Simulation summary

According to r2SCAN+U, Sr2InWO6 (P21/c) has a second-order elastic constant C46 of -0.7 GPa. According to r2SCAN+rVV10, C2H7CuNO6P2 (P2_1/c) has a ΔEf of -1.04 eV atom⁻¹. At the r²SCAN level, CaRhGa (P4/nmm) shows a real part ε1 of the complex permittivity for 633 nm light of -1.8 and an absorptive part ε2 of the complex permittivity for 633 nm light of 16. According to HSE, Lu2PbAt2 (P-3m1) has a theoretical electronic band gap of 0.41 eV. According to r²SCAN, 193Ir Mössbauer spectroscopy of Y3Ir3Zn (Cmcm) has an average Mössbauer isomer shift (IS) referenced to iridium metal of 1.62 mm/s. According to r²SCAN, Ba2Au3Ga4Al (P-4m2) has a volume-normalised absorption cross-section of a small spherical particle in water over 400–700 nm of 20 μm²/μm³ and a volume-normalised absorption cross-section of a small spherical particle in water over 700–1350 nm of 6.0 μm²/μm³. At the r2SCAN+rVV10 level, Gd(OH)2I (P2_1/m) shows a gadolinium 5d occupation number per atom of 1.2, a DOS-weighted average of E − E_VBM over occupied Gd 5d states of -4.22 eV, a gadolinium 4f occupation number per atom of 7.1, a DOS-weighted average of E − E_VBM over occupied Gd 4f states of -4.53 eV, an oxygen 2p occupation number per atom of 4.9 and a DOS-weighted average of E − E_VBM over occupied O 2p states of -4.55 eV. According to r²SCAN, Ca2AlTiO6 (P2_1/c) has a site-projected magnetic moment of Ti of -0.04 μB. At the HSE level, YAl3N4 (Cm) shows a theoretical electronic band gap of 3.71 eV. At the r²SCAN level, SrHf7O15 (P-1) shows a nearest-neighbour Hf–O distance of 1.97 Å and a nearest-neighbour Sr–O distance of 2.47 Å. At the r²SCAN level, Ce2NpN4 (Pbam) shows a neptunium 5f occupation number per atom of 3.7, a centroid of the occupied Np 5f PDOS (EF = 0) of -1.91 eV, a nitrogen 2p occupation number per atom of 3.7 and a centroid of the occupied N 2p PDOS (EF = 0) of -3.18 eV. According to r2SCAN+U+rVV10, HgCoBr4 (P-42c) has an E_VBM − E_VBM(opposite spin) of 0.07 eV and an E_CBM(opposite spin) − E_CBM of 0.10 eV. According to r2SCAN shifted to the HSE06 gap, ZnPdF5 (C2/c) has a theoretical onset–gap separation (E_onset − E_gap) of 0.09 eV, a photon energy hν at the 10 per micron onset of direct absorption of 3.01 eV, an α_dir(589 nm) of 0.00 per μm and an ideal solar cell efficiency η (thickness L = 0.5 μm, direct absorption) of 4.3 %. According to r²SCAN, NiAs-type beryllium telluride (P6_3/mmc) has a mean Bader basin volume V_Bader of Be of 3.7 Å^3 and a mean Bader basin volume V_Bader of Te of 35.1 Å^3. According to r²SCAN, Pd7InSb2As2 (I4/mmm) has a nearest-neighbour Pd–As distance of 2.44 Å, a nearest-neighbour Pd–Sb distance of 2.67 Å and a nearest-neighbour Pd–In distance of 2.76 Å. According to r²SCAN, Rh3InSnS2 (R-3m) has a Vzz(Sn) of -29.9 ×10²¹ V/m², a ηQ(Sn) of 0.00, a Vzz(S) of -4.83 ×10²¹ V/m², a ηQ(S) of 0.00, an abs(CQ) for S of 8.10 MHz and a highest-frequency S NQR line of 4.05 MHz.